Computed values

## hexagonal ordered W0.75Mo0.25Se2 [#187], -3% biaxial strain in the (0001) plane, other dimensions held
PBE+D3(BJ) results
remark: doubtful
hole conductivity effective mass (directional harmonic mean): 0.574 m_e

## monoclinic Li3As2SbO6 [#12]
r2SCAN results
hole conductivity effective mass (directional harmonic mean): 1.423 m_e

## monoclinic TiSn3S4Se4 [#8]
SCAN results
hole conductivity effective mass (directional harmonic mean): 0.771 m_e

## triclinic Cs2SiTe4 [#2]
PBE+D3(BJ) results
remark: doubtful
hole conductivity effective mass (directional harmonic mean): 0.598 m_e

## trigonal WMoSe2Te2 [#156], +2.25% shear strain between [11-20] and [0001]
GLLB-SC results
hole conductivity effective mass (directional harmonic mean): 1.067 m_e

## cinnabar (HgS) [P3221], -3% biaxial strain in the (0001) plane
PBE+D3(BJ) results
hole conductivity effective mass (directional harmonic mean): 1.427 m_e
E(ε) − E(0): 5.761 meV per atom
average in-plane stress (tensile positive): -1.331 GPa

## GeSnS2Se2, two-dimensional crystal
PBEsol results
remark: doubtful: the gap is so narrow that the bands may be inverted
hole conductivity effective mass (directional harmonic mean): 0.344 m_e

## monoclinic Sc2GeSnO7 [#8]
LDA results
remark: doubtful
hole conductivity effective mass (directional harmonic mean): 3.973 m_e

## monoclinic GeHfO4 [#4]
r2SCAN results
remark: doubtful
hole conductivity effective mass (directional harmonic mean): 3.024 m_e

## trigonal MgCdZnTe3 [#156]
WC results
hole conductivity effective mass (directional harmonic mean): 0.229 m_e

## tetragonal SrBaHfZrO6 [#123]
r2SCAN results
remark: doubtful
hole conductivity effective mass (directional harmonic mean): 1.261 m_e

## Hf2SnS5Se, two-dimensional crystal
PBEsol results
hole conductivity effective mass (directional harmonic mean): 0.278 m_e

## tetragonal magnesium hafnate [#99]
PBE+D3(BJ) results
remark: doubtful
hole conductivity effective mass (directional harmonic mean): 1.799 m_e

## orthorhombic TaSbO5 [#38]
PBEsol+U results
remark: doubtful
hole conductivity effective mass (directional harmonic mean): 2.157 m_e

## rhombohedral Na2SbNbO6 [#148]
r2SCAN+rVV10 results
hole conductivity effective mass (directional harmonic mean): 3.104 m_e

## 2H-silver indium oxide
r2SCAN results
remark: doubtful
hole conductivity effective mass (directional harmonic mean): 2.101 m_e

## WSSe [Cm], -0.8% biaxial strain in the (100) plane
PBE+D3(BJ) results
hole conductivity effective mass (directional harmonic mean): 0.794 m_e
E(ε) − E(0): 2.087 meV per atom
average in-plane stress (tensile positive): -2.175 GPa

## orthorhombic BiSbTe3 [#26], -0.8% biaxial strain in the (001) plane
PBE+D3(BJ) results
remark: doubtful: the gap is so narrow that the bands may be inverted
hole conductivity effective mass (directional harmonic mean): 0.137 m_e
experiment: BiSbTe3 (R-3m): hole mass = 0.14 m_e (single crystal, cyclotron mass, field normal to sample surface, p-type metallic sample, Shubnikov-de Haas oscillations)

## hexagonal AlInO3 [#194]
r2SCAN results
hole conductivity effective mass (directional harmonic mean): 1.468 m_e

## triclinic Cs2Li2SiO4 [#2], -2.4% biaxial strain in the (100) plane
PBE results
remark: doubtful
hole conductivity effective mass (directional harmonic mean): 4.029 m_e

## monoclinic ordered Sn0.125Si0.875C [#6]
PBE results
hole conductivity effective mass (directional harmonic mean): 0.667 m_e

## orthorhombic In3PAs2 [#21]
r2SCAN+rVV10 results
hole conductivity effective mass (directional harmonic mean): 0.068 m_e

## Cu2S [Pn-3m]
WC results
hole conductivity effective mass (directional harmonic mean): 0.514 m_e
elastic stiffness constant C11: 73.97 GPa
elastic stiffness constant C12: 75.33 GPa
elastic stiffness constant C44: -3.25 GPa
experiment: Cu2S (α, orthorhombic): hole mass = 1.8 m_e

## SnSi2O6 [C2], on the lattice of TiSi2O6
r2SCAN+rVV10 results
hole conductivity effective mass (directional harmonic mean): 2.802 m_e

## trigonal Cs3SbAsBr9 [#156]
TPSS results
hole conductivity effective mass (directional harmonic mean): 1.476 m_e

## orthorhombic HfSn2GeO8 [#35], +3% uniaxial strain along [100], other dimensions held
r2SCAN results
hole conductivity effective mass (directional harmonic mean): 1.616 m_e

## trigonal ScAl2BP4 [#156]
PBE results
hole conductivity effective mass (directional harmonic mean): 0.503 m_e

## tetragonal PbAg2O2 [#141]
PBEsol results
remark: doubtful
hole conductivity effective mass (directional harmonic mean): 0.558 m_e

## orthorhombic ordered WSe1.5Te0.5 [#44], Imm2 order with 36% unlike pairs
rVV10 results
remark: doubtful
hole conductivity effective mass (directional harmonic mean): 0.626 m_e

## hexagonal ordered Ge1.5Si1.5N4 [#174]
LAK results
remark: doubtful
hole conductivity effective mass (directional harmonic mean): 6.155 m_e

## orthorhombic Ag2PbGeTe4 [#40]
AM05 results
remark: doubtful
hole conductivity effective mass (directional harmonic mean): 0.191 m_e

## trigonal HfGeSi2O8 [#156]
r2SCAN results
hole conductivity effective mass (directional harmonic mean): 1.987 m_e